Compound  Symmetry  Case  Functional  Remark  net spin magnetisation per cell [Bohr magnetons]  Largest on-site spin moment [Bohr magnetons]
KAlGeO4  P31c, trigonal  Si replacing Al, 25% Si doping  PBEsol+D3(BJ)  doubtful: the moment doesn't fit the electron count, so bands are partly filled on this k-mesh  0.875  0.164